Computed values

crystal & symmetry & functional & result \\
\hline
Ir$_{2}$Se$_{3}$ & R$\bar{3}$c, No. 167 & r2SCAN & calculated smallest direct band-gap energy E$_{g}$,dir 0.93 eV; calculated band gap with SOC 0.54 eV \\
Bi3AuO6 & Cmc21 & r2SCAN shifted to the HSE06 gap & energy at which direct absorption first reaches 1 per micrometre 2.91 eV; calculated onset energy in excess of the band gap E$_{g}$ 0.11 eV; energy at which direct absorption first reaches 10 per micrometre 3.26 eV; direct optical absorption coefficient α at λ = 589 nm 0.00 per μm; theoretical maximum power conversion efficiency of a 0.5 μm thick solar cell from direct absorption 5.4 % \\
Er4Sb3 & I-43d & r2SCAN+rVV10 & interband imaginary permittivity ε″ at 3 eV 13; interband imaginary permittivity ε″ at 5 eV 11 \\
melilite-type Ho$_{2}$Be$_{2}$SiO$_{7}$ & - & r2SCAN & electric field gradient V$_{zz}$ at Be -0.43 ×10²¹ V/m²; (V$_{xx}$ − V$_{yy}$)/V$_{zz}$ at the Be site 0.63; size of the Be NMR quadrupolar coupling C$_{Q}$ 0.555 MHz; Be NQR frequency ν$_{NQR}$ (highest line) 0.296 MHz; electric field gradient V$_{zz}$ at Si 0.059 ×10²¹ V/m²; (V$_{xx}$ − V$_{yy}$)/V$_{zz}$ at the Si site 0.00 \\